crystal	symmetry	system	theory	surface energy per unit area [J/m^2]	experimental value
SrZnCr(PO4)2	P-1	(-111) surface, ending in Zn (out of ZnO) over O (out of ZnO) and O	r2SCAN+U	0.48	-
F₆K₂MoNa	Fm3̄m	(210) slab, terminated by a half layer of K₂F₂, with NaMoF₄ beneath	r2SCAN+U	0.62	-
Rb8ZrMo6O24	C2/m	(110) surface, ending in O over Rb and 2 O	r2SCAN	0.26	-
Ca₂Ge₃Pt₄Si	P4̄m2	(112) slab, PtGe-terminated, with Ca₂Pt₂GeSi beneath	r2SCAN	0.96	-
F₃OSb	P1̄	(010) slab, terminated by 2 F, with Sb beneath	r2SCAN+rVV10	0.27	-
B₂CPd₂Y	I4/mmm	(101) slab, terminated by a half layer of Y, with Pd beneath	r2SCAN	1.64	-
Ti3P-type Nb₃Si	-	(001) slab, terminated by Nb (out of NbSi), with Si (out of NbSi) and Nb beneath	r2SCAN	2.52	-
BiSiTe₃	R3̄	(101̄7) slab, Te-terminated, with Te (out of SiTe), Si (out of SiTe), BiTe and Te beneath	r2SCAN+rVV10	0.30	-
Ba₂Sn	Pnma	(101) slab, BaSn-terminated, with Ba beneath	r2SCAN	0.57	-
Ba2SiTe2S2	P21/m	(10-4) surface, ending in Ba0.5Te0.5 (out of Ba2SiTe2S2) over half a plane of Ba2SiTe2S2, Ba1.5SiTe1.5S2 (out of Ba2SiTe2S2) and Ba2SiTe2S2	r2SCAN+rVV10	0.50	-
C8H12Li2N2O13	P21/m	(010) surface, ending in 2 H over C2HO2	r2SCAN+rVV10	0.40	-
CaRh2Sn2	P4/nmm	(100) surface, ending in CaRh2Sn2 over CaRh2Sn2	r2SCAN	1.07	-
Ba4In2Te2S5	P4/mbm	(100) surface, ending in Te over BaS2	r2SCAN+rVV10	0.59	-
B27-BTi	-	(101) slab, Ti-terminated, with Ti and B beneath	r2SCAN	3.22	-
Bi-IV	-	(101) slab, Bi-terminated, with Bi and Bi beneath	r2SCAN+rVV10	0.42	Bi (phase not stated): mean surface energy 0.5 J/m² (513 K)
GaPdYb	Pnma	(101) slab, PdGa-terminated, with Ga beneath	r2SCAN	1.18	-
FeZr₃	C2/m	(100) slab, Zr-terminated, with 2 Zr beneath	r2SCAN	1.41	-
YAgTe2	P-421m	(001) surface, ending in 2 Te over Y	r2SCAN+rVV10	0.52	-
DyNiP	P63/mmc	(0001) surface, ending in half a plane of Dy over Ni	r2SCAN	1.94	-
AlAs₈In₇	F4̄3m	(100) slab, terminated by a half layer of In, with 4 As beneath	r2SCAN+rVV10	0.88	-
Ba₃S₆ScY	R3̄c	(011̄2) slab, terminated by a half layer of BaY, with S beneath	r2SCAN+rVV10	1.11	-
CsF₄Ti	P4/nmm	(001) slab, terminated by a half layer of Cs, with Cs beneath	r2SCAN+U	0.33	-
Ruddlesden–Popper O₇Sr₃Ti₂	-	(001) slab, O-terminated, with Sr beneath	r2SCAN	0.73	-
C₃In₂Zr₅	R3̄m	(011̄2) slab, In-terminated, with Zr, Zr, C and ZrC beneath	r2SCAN	1.81	-
CrRh2Te4	C2/m	(20-1) surface, ending in Te over Rh	r2SCAN	0.34	-
SrMg5P4	P-3m1	(10-10) surface, ending in half a plane of SrMg over Mg2P2	r2SCAN	0.96	-
orthorhombic FeO₃Tm	-	(001) slab, O-terminated, with 2 O and Tm beneath	r2SCAN+U	1.58	-
N₂SiTi₄	Cmcm	(100) slab, N2SiTi4-terminated, with N2SiTi4 beneath	r2SCAN	2.47	-
HfO₈W₂	P2₁3	(110) slab, terminated by O (out of Hf₂W₂O₅), with O, W, O, O, 2 O, O, Hf₂W₂O₄ (out of Hf₂W₂O₅) and O beneath	r2SCAN	0.62	-
F₄MnSr	I4₁/a	(001) slab, terminated by 2 F, with SrMn beneath	r2SCAN+U	0.59	-
NiZn₄	I4/m	(121) slab, NiZn₄-terminated, with NiZn₄ beneath	r2SCAN	1.05	-
K2HgO2	I4/mmm	(001) surface, ending in K over O	r2SCAN	0.28	-